| crystal | case | method | remark | result |
|---|---|---|---|---|
| amorphous InGaZnO4 generated with a cooling rate of 3 K/ps | Zn atom (bonded to 4 O; 2.54 Å from the defect) at interstitial H (charge -1; as a hydroxyl; nearest metals Ga at 2.5 Å, Zn at 2.5 Å, In at 2.6 Å, In at 2.6 Å and Zn at 3.3 Å) | r²SCAN | not checked against measurements; a learned potential made the glass; it may ionize in a larger cell; metals trap two of the electrons, and in HSE06 such forms are almost never as stable as charge +1; without the cell's charged background, about 0.2 eV higher per unit of positive charge; with the core hole its sign may differ | Zn 1s binding energy shift in the initial-state approximation, relative to the Zn mean in the pristine film -0.28 eV; initial-state Zn 1s core-level shift (CLS) from the same atom's binding energy in the pristine structure -0.16 eV |
| amorphous SiO2 with 4.1 OH per nm² | reaction O-H* + Ir(acac)3 → O-Ir(acac)2* + Hacac (Ir(acac)3 = tris(acetylacetonato)iridium) at a full inhibitor layer of (dimethylamino)trimethylsilane (bound by SiMe3(NMe2) + H* → SiC3H9* + C2H7N; 2.8 per nm²), less one molecule per cell,, 1.45 nm² cell, gas at 10 Pa | transition-state theory on rev-vdW-DF2//r2SCAN+rVV10 | not checked against measurements; from a constrained structure, not a true saddle; one patch of a glass that a learned potential made; the slab has a lower form; the top may be a constrained point on the way into the layer; with estimated vibrations | Arrhenius parameter Ea for the rate constant from the adsorbed state at 250 °C 2.19 eV; log10 of the surface reaction rate constant relative to the adsorbed state, k in s⁻¹, T = 250 °C -10.6; log10 of the backward rate constant (s⁻¹) at 250 °C 5.1; log10 of the reaction probability per surface collision at 250 °C -24.0 |